Simulation summary

r²SCAN+rVV10 with HSE06 band edges predicts that monolayer MoSe2 in contact with Ti (0001) (remark: this method failed a lab check: a barrier's change between two contacts, against spectra) has an electron injection barrier of 0.753 eV and a hole injection barrier of 1.05 eV.
r²SCAN+rVV10 with HSE06 band edges predicts that Ca2ZnN2 (001) (I4/mmm) on a CdSe (10-10) (P6_3mc) substrate has a barrier height for holes going from Ca2ZnN2 to CdSe of 0.916 eV and a barrier height for electrons going from CdSe to Ca2ZnN2 of 1.06 eV.